With DFT-PBEsol, we obtain for the band of the bend of CH bonded to two C (the 3rd highest in wavenumber of 8 such; 2 modes per cell) at the reacting site after the step aniline → NHPh* + H* (aniline dissociates at a bond to H) on adsorbate-free Cu(111) (0.9 nm² cell) (remark: such values missed their lab check in r2SCAN+rVV10; the product may have lower forms) a harmonic freq. (intensity-weighted avg.) of 1130 1/cm.
Calculations on Ru(tmm)(CO)2 adsorbed on Ru/Si-terminated CsCl-type RuSi(110) (tmm: trimethylenemethane) with rev-vdW-DF2 yield a q_ads (Bader) of -0.82 e, a work function change upon adsorption at one adsorbate per 0.97 nm² of -0.10 eV and a highest harmonic wavenumber of the adsorbate of 3097 1/cm.
Calculations on gaseous B(SH)2 (name: bis(sulfanyl)boron) with B2GP-PLYP-D3(BJ)//ωB97X-D3(BJ) (remark: not checked against measurements) yield a vertical ionisation energy (VIE) of 8.02 eV, an ionization energy (adiabatic) of 6.90 eV, an electron affinity at the fixed neutral geometry of 0.44 eV, an adiabatic electron affinity E_ea of 1.05 eV and a negative-ion vertical detachment energy of 1.51 eV.
Calculations on thermal atomic layer deposition of Ir on Ir(111) using Ir(CH2CHCH2)3, O2 and CH3OH, pulsed in that order (doses: 10 Pa for 2 s then 100 Pa for 10 s then 100 Pa for 10 s, with 5 s purges) with a mean-field microkinetic model on r2SCAN+rVV10//rev-vdW-DF2 (worse than guessing on published processes) (remark: this model missed its lab check; the precursor already loosens a ligand as it lands; the model has no sink for the precursor's carbon, so any that stays limits growth; no sign that the precursor is stable) yield an atomic layer deposition window, upper temperature (scanned 50–400 °C) of 300 °C.
Calculations on a SiI4 surface species on tetragonal MoSi2(110) with Mo and Si in the outermost layer with detailed balance with unit sticking on rev-vdW-DF2 (remark: this method missed its lab check on binding energies) yield a log₁₀ of the desorption rate coefficient in s⁻¹ at 200 °C of -16.5, a log₁₀ of the desorption rate coefficient in s⁻¹ at 300 °C of -10.7 and a log₁₀ of the desorption rate coefficient in s⁻¹ at 400 °C of -6.7.
Calculations on TiO2 in its anatase form ((001) film at +0.5% biaxial strain, space group I41/amd, the ideal anatase cell's axes a ≤ b) with DFT (LDA) (remark: not checked against measurements) yield a cell length a of 3.761 Å, a b-axis lattice constant of 3.761 Å, a lattice constant c of 9.388 Å and a formula unit volume V_fu of 33.20 Å3.
With ωB97M-V//r2SCAN+rVV10, we obtain for the reaction Sn* + 2 BCl3(g) → [2 B in Sn's place, with 2 Cl adsorbed]* + SnCl4(g) at a top Sn atom (originally bonded to 5 O) on (110)-oriented rutile SnO2 with a bare surface (1.29 nm² cell) (remark: not checked against measurements; sensitive to the slab's thickness) an energy change of the conversion reaction of -4.40 eV.
With hybrid DFT (HSE06), we obtain for the F_O–Ti_Hf center in polar orthorhombic HfO2 [Pca2_1, orthorhombic] (in its lowest form at each charge) (remark: the supercell may bias an open shell's anisotropy; not checked against measurements) a formation energy sensitivity to equibiaxial tensile strain in the (001) plane for the defect with charge 0, ∂E_form/∂ε of 34 meV/% and a slope of defect formation energy vs. axial tensile strain, uniaxial stress in the [100] direction, q = 0 of 11 meV/%.